According to DFT-PBEsol, Hf2ZrNbO8 (Amm2) (ε_biax = -0.5% in the (010) plane) has a unit cell dimension a of 3.538 Å, a b lattice parameter of 7.141 Å, a unit-cell edge length c of 10.15 Å, a density of 8.661 g cm⁻³, an avg. NN distance r_NN of 2.052 Å and a minimum first-shell distance around Nb of 2.016 Å.

According to DFT-PBE, CoAg3Cu2 (P4mm) (at 3 GPa) has a unit cell dimension a of 2.783 Å, a unit-cell edge length c of 11.14 Å, a density of 9.803 g cm⁻³, an avg. NN distance r_NN of 2.613 Å, a minimum first-shell distance around Co of 2.477 Å and a longest Co bond length in the first coordination shell of 3.041 Å.

According to DFT-r2SCAN, hexagonal nickel selenide (at 5 GPa) has a unit cell dimension a of 3.613 Å, a unit-cell edge length c of 5.182 Å, a density of 7.804 g cm⁻³, an avg. NN distance r_NN of 2.456 Å, a minimum first-shell distance around Ni of 2.456 Å and a longest Ni bond length in the first coordination shell of 2.591 Å. Measurements on NiSe (NiAs type, P63/mmc) at ambient pressure find a = 3.661, c = 5.356 Å (293 K, X-ray powder diffraction). Measurements on NiSe (hexagonal, P63/mmc) at ambient pressure find a density of 7.2 g/cm³ (298 K).

At the DFT-PBE level, TaWC2 (R-3m) shows a unit cell dimension a of 3.135 Å, a unit-cell edge length c of 15.31 Å, a density of 14.87 g cm⁻³, an avg. NN distance r_NN of 2.209 Å, a minimum first-shell distance around W of 2.204 Å and a longest W bond length in the first coordination shell of 2.204 Å.

At the DFT-PBEsol level, Pd2Ni2GeSi3 (Pm) (+2% biaxial strain in the (001) plane) shows a unit cell dimension a of 5.512 Å, a b lattice parameter of 3.496 Å, a unit-cell edge length c of 5.747 Å, a density of 7.304 g cm⁻³, an avg. NN distance r_NN of 2.358 Å and a minimum first-shell distance around Ni of 2.359 Å.

According to DFT-PBEsol, GeSi7 (Amm2) (at 1.5 GPa) has a unit cell dimension a of 3.841 Å, a b lattice parameter of 7.682 Å, a unit-cell edge length c of 10.86 Å, a density of 2.790 g cm⁻³ and an avg. NN distance r_NN of 2.345 Å.

According to DFT-PBEsol, B2 FeCo has a unit cell dimension a of 2.799 Å, a density of 8.691 g cm⁻³ and an avg. NN distance r_NN of 2.424 Å. In experiments on it, a = 2.856 Å (wairauite) and the density is 8.2 g/cm³ (wairauite).

At the DFT-PBEsol level, Cd2Zn2S3Se (P3m1) shows a unit cell dimension a of 3.993 Å, a unit-cell edge length c of 13.18 Å, a density of 4.846 g cm⁻³, an avg. NN distance r_NN of 2.418 Å, a minimum first-shell distance around Se of 2.444 Å and a longest Se bond length in the first coordination shell of 2.445 Å.